Formula, Symmetry, Theory, Result
orthorhombic Ca₃Ag₂Ga₂, Pbcm, r2SCAN, free-carrier plasma frequency 2.04 eV; rms band velocity at the Fermi level 2.89 ×10⁵ m/s; ρλ 36.6 ×10⁻¹⁶ Ω m²; minimum plasma energy ħω_p 1.72 eV; highest plasma frequency ω_p in any direction 2.28 eV; figure of merit ρλ along the optimal transport axis 31.3 ×10⁻¹⁶ Ω m²
monoclinic La₂Co₂Ni, C2/m, r2SCAN, free-carrier plasma frequency 1.65 eV; rms band velocity at the Fermi level 1.83 ×10⁵ m/s; ρλ 36.9 ×10⁻¹⁶ Ω m²; minimum plasma energy ħω_p 1.56 eV; highest plasma frequency ω_p in any direction 1.80 eV; figure of merit ρλ along the optimal transport axis 30.7 ×10⁻¹⁶ Ω m²
rhombohedral CaRuRh₂Ga₄, R3̄m, r2SCAN, free-carrier plasma frequency 3.75 eV; rms band velocity at the Fermi level 5.62 ×10⁵ m/s; ρλ 22.2 ×10⁻¹⁶ Ω m²; minimum plasma energy ħω_p 1.35 eV; highest plasma frequency ω_p in any direction 4.49 eV; figure of merit ρλ along the optimal transport axis 16.2 ×10⁻¹⁶ Ω m²
Y3Zn2Al, P-3m1, r2SCAN, free-carrier plasma frequency 3.03 eV; rms band velocity at the Fermi level 3.27 ×10⁵ m/s; ρλ 19.8 ×10⁻¹⁶ Ω m²; minimum plasma energy ħω_p 2.96 eV; highest plasma frequency ω_p in any direction 3.15 eV; figure of merit ρλ along the optimal transport axis 18.8 ×10⁻¹⁶ Ω m²
monoclinic SrPtSn₂, P2₁/m, r2SCAN, free-carrier plasma frequency 4.36 eV; rms band velocity at the Fermi level 6.98 ×10⁵ m/s; ρλ 18.9 ×10⁻¹⁶ Ω m²; minimum plasma energy ħω_p 3.36 eV; highest plasma frequency ω_p in any direction 5.03 eV; figure of merit ρλ along the optimal transport axis 14.2 ×10⁻¹⁶ Ω m²
tetragonal Ni₆InAs, P4/mmm, r2SCAN, free-carrier plasma frequency 2.38 eV; rms band velocity at the Fermi level 2.12 ×10⁵ m/s; ρλ 22.1 ×10⁻¹⁶ Ω m²; degree of spin polarization of the current 3 %
monoclinic V₂CrNi₆, C2/m, r2SCAN, free-carrier plasma frequency 2.15 eV; rms band velocity at the Fermi level 1.54 ×10⁵ m/s; ρλ 17.6 ×10⁻¹⁶ Ω m²; minimum plasma energy ħω_p 1.90 eV; highest plasma frequency ω_p in any direction 2.27 eV; figure of merit ρλ along the optimal transport axis 14.9 ×10⁻¹⁶ Ω m²
monoclinic Mg₂PdGa₆, C2/m, r2SCAN, free-carrier plasma frequency 6.45 eV; rms band velocity at the Fermi level 9.51 ×10⁵ m/s; ρλ 11.7 ×10⁻¹⁶ Ω m²; minimum plasma energy ħω_p 5.78 eV; highest plasma frequency ω_p in any direction 6.89 eV; figure of merit ρλ along the optimal transport axis 10.6 ×10⁻¹⁶ Ω m²
orthorhombic La₂Pt₈As, Amm2, r2SCAN, free-carrier plasma frequency 3.26 eV; rms band velocity at the Fermi level 4.37 ×10⁵ m/s; ρλ 21.4 ×10⁻¹⁶ Ω m²; minimum plasma energy ħω_p 2.67 eV; highest plasma frequency ω_p in any direction 3.78 eV; figure of merit ρλ along the optimal transport axis 16.3 ×10⁻¹⁶ Ω m²
DyRh3B, Pm-3m, r2SCAN, free-carrier plasma frequency 3.62 eV; rms band velocity at the Fermi level 3.45 ×10⁵ m/s; ρλ 14.8 ×10⁻¹⁶ Ω m²; degree of spin polarization of the current -29 %
Sc3Zr3IrTe2, P-62m, r2SCAN, free-carrier plasma frequency 2.90 eV; rms band velocity at the Fermi level 3.24 ×10⁵ m/s; ρλ 19.4 ×10⁻¹⁶ Ω m²; minimum plasma energy ħω_p 1.77 eV; highest plasma frequency ω_p in any direction 4.35 eV; figure of merit ρλ along the optimal transport axis 8.74 ×10⁻¹⁶ Ω m²
orthorhombic Y₃Au₄Ga₄, Immm, r2SCAN, free-carrier plasma frequency 4.59 eV; rms band velocity at the Fermi level 6.52 ×10⁵ m/s; ρλ 16.0 ×10⁻¹⁶ Ω m²; minimum plasma energy ħω_p 2.39 eV; highest plasma frequency ω_p in any direction 5.78 eV; figure of merit ρλ along the optimal transport axis 10.2 ×10⁻¹⁶ Ω m²
Sc3AuN, R-3c, r2SCAN, free-carrier plasma frequency 2.86 eV; rms band velocity at the Fermi level 2.62 ×10⁵ m/s; ρλ 18.1 ×10⁻¹⁶ Ω m²; minimum plasma energy ħω_p 2.68 eV; highest plasma frequency ω_p in any direction 3.20 eV; figure of merit ρλ along the optimal transport axis 14.7 ×10⁻¹⁶ Ω m²
cubic ZrZn₄, Fm3̄m, r2SCAN, free-carrier plasma frequency 2.30 eV; rms band velocity at the Fermi level 3.64 ×10⁵ m/s; ρλ 38.6 ×10⁻¹⁶ Ω m²
tetragonal Ba₂MgZn₃Si₄, P4̄m2, r2SCAN, free-carrier plasma frequency 4.36 eV; rms band velocity at the Fermi level 8.74 ×10⁵ m/s; ρλ 24.6 ×10⁻¹⁶ Ω m²; minimum plasma energy ħω_p 1.36 eV; highest plasma frequency ω_p in any direction 5.25 eV; figure of merit ρλ along the optimal transport axis 17.2 ×10⁻¹⁶ Ω m²
tetragonal BaSr₂InN, P4/mmm, r2SCAN+rVV10, free-carrier plasma frequency 1.73 eV; rms band velocity at the Fermi level 2.81 ×10⁵ m/s; ρλ 51.4 ×10⁻¹⁶ Ω m²; minimum plasma energy ħω_p 1.43 eV; highest plasma frequency ω_p in any direction 2.21 eV; figure of merit ρλ along the optimal transport axis 33.9 ×10⁻¹⁶ Ω m²
cubic Ag₃TiS₄, P4̄3m, r2SCAN+rVV10, free-carrier plasma frequency 2.13 eV; rms band velocity at the Fermi level 2.94 ×10⁵ m/s; ρλ 32.2 ×10⁻¹⁶ Ω m²
orthorhombic ordered ScSb₀.₇₅P₀.₂₅, Cmmm, r2SCAN, free-carrier plasma frequency 2.42 eV; rms band velocity at the Fermi level 5.93 ×10⁵ m/s; ρλ 51.3 ×10⁻¹⁶ Ω m²; minimum plasma energy ħω_p 2.24 eV; highest plasma frequency ω_p in any direction 2.64 eV; figure of merit ρλ along the optimal transport axis 43.7 ×10⁻¹⁶ Ω m²
rhombohedral Ca₂Co₂Ni₁₅, R3̄m, r2SCAN, free-carrier plasma frequency 3.50 eV; rms band velocity at the Fermi level 2.53 ×10⁵ m/s; ρλ 15.1 ×10⁻¹⁶ Ω m²; minimum plasma energy ħω_p 3.48 eV; highest plasma frequency ω_p in any direction 3.55 eV; figure of merit ρλ along the optimal transport axis 14.6 ×10⁻¹⁶ Ω m²
tetragonal Sc₃Au₂Al, P4/mmm, r2SCAN, free-carrier plasma frequency 4.04 eV; rms band velocity at the Fermi level 4.89 ×10⁵ m/s; ρλ 15.6 ×10⁻¹⁶ Ω m²; minimum plasma energy ħω_p 2.95 eV; highest plasma frequency ω_p in any direction 4.48 eV; figure of merit ρλ along the optimal transport axis 13.5 ×10⁻¹⁶ Ω m²
cubic NbZn₇, Fm3̄m, r2SCAN, free-carrier plasma frequency 5.14 eV; rms band velocity at the Fermi level 7.60 ×10⁵ m/s; ρλ 17.4 ×10⁻¹⁶ Ω m²
tetragonal Co₄Si, I4/m, r2SCAN, free-carrier plasma frequency 6.31 eV; rms band velocity at the Fermi level 4.95 ×10⁵ m/s; ρλ 7.97 ×10⁻¹⁶ Ω m²; minimum plasma energy ħω_p 6.18 eV; highest plasma frequency ω_p in any direction 6.57 eV; figure of merit ρλ along the optimal transport axis 6.51 ×10⁻¹⁶ Ω m²
orthorhombic PdAu₃, Pmmn, r2SCAN, free-carrier plasma frequency 6.54 eV; rms band velocity at the Fermi level 9.86 ×10⁵ m/s; ρλ 11.6 ×10⁻¹⁶ Ω m²; minimum plasma energy ħω_p 6.32 eV; highest plasma frequency ω_p in any direction 6.81 eV; figure of merit ρλ along the optimal transport axis 11.0 ×10⁻¹⁶ Ω m²
δ-Ni₅Ga₃, -, r2SCAN, free-carrier plasma frequency 4.07 eV; rms band velocity at the Fermi level 3.94 ×10⁵ m/s; ρλ 13.1 ×10⁻¹⁶ Ω m²; minimum plasma energy ħω_p 3.69 eV; highest plasma frequency ω_p in any direction 4.49 eV; figure of merit ρλ along the optimal transport axis 11.2 ×10⁻¹⁶ Ω m²
Mg3Sb, Pm-3m, r2SCAN, free-carrier plasma frequency 6.71 eV; rms band velocity at the Fermi level 10.5 ×10⁵ m/s; ρλ 11.9 ×10⁻¹⁶ Ω m²
monoclinic Y₄GeBi₂Se, P2/m, r2SCAN+rVV10, free-carrier plasma frequency 2.00 eV; rms band velocity at the Fermi level 5.47 ×10⁵ m/s; ρλ 70.8 ×10⁻¹⁶ Ω m²; minimum plasma energy ħω_p 1.81 eV; highest plasma frequency ω_p in any direction 2.27 eV; figure of merit ρλ along the optimal transport axis 59.9 ×10⁻¹⁶ Ω m²
hexagonal CaHfSe₃, P6₃/mmc, r2SCAN+rVV10, free-carrier plasma frequency 0.63 eV; rms band velocity at the Fermi level 2.92 ×10⁵ m/s; ρλ 381 ×10⁻¹⁶ Ω m²; minimum plasma energy ħω_p 0.61 eV; highest plasma frequency ω_p in any direction 0.64 eV; figure of merit ρλ along the optimal transport axis 359 ×10⁻¹⁶ Ω m²
tetragonal La₂Cu₃ZnAl₄, P4̄m2, r2SCAN, free-carrier plasma frequency 4.44 eV; rms band velocity at the Fermi level 5.08 ×10⁵ m/s; ρλ 14.0 ×10⁻¹⁶ Ω m²; minimum plasma energy ħω_p 3.53 eV; highest plasma frequency ω_p in any direction 4.83 eV; figure of merit ρλ along the optimal transport axis 12.0 ×10⁻¹⁶ Ω m²
tetragonal PdCrO₄, I4₁md, r2SCAN, free-carrier plasma frequency 1.23 eV; rms band velocity at the Fermi level 1.74 ×10⁵ m/s; ρλ 58.9 ×10⁻¹⁶ Ω m²; minimum plasma energy ħω_p 1.16 eV; highest plasma frequency ω_p in any direction 1.26 eV; figure of merit ρλ along the optimal transport axis 57.5 ×10⁻¹⁶ Ω m²
Ca2Pd3Ga4Al, P-4m2, r2SCAN, free-carrier plasma frequency 5.24 eV; rms band velocity at the Fermi level 6.70 ×10⁵ m/s; ρλ 12.3 ×10⁻¹⁶ Ω m²; minimum plasma energy ħω_p 3.31 eV; highest plasma frequency ω_p in any direction 5.98 eV; figure of merit ρλ along the optimal transport axis 9.48 ×10⁻¹⁶ Ω m²
triclinic FeGe₃, P1̄, r2SCAN, free-carrier plasma frequency 1.32 eV; rms band velocity at the Fermi level 2.12 ×10⁵ m/s; ρλ 68.1 ×10⁻¹⁶ Ω m²; minimum plasma energy ħω_p 1.18 eV; highest plasma frequency ω_p in any direction 1.54 eV; figure of merit ρλ along the optimal transport axis 57.3 ×10⁻¹⁶ Ω m²
orthorhombic Ni₂Pt, Pnma, r2SCAN, free-carrier plasma frequency 5.15 eV; rms band velocity at the Fermi level 3.28 ×10⁵ m/s; ρλ 8.51 ×10⁻¹⁶ Ω m²; minimum plasma energy ħω_p 4.69 eV; highest plasma frequency ω_p in any direction 5.64 eV; figure of merit ρλ along the optimal transport axis 7.18 ×10⁻¹⁶ Ω m²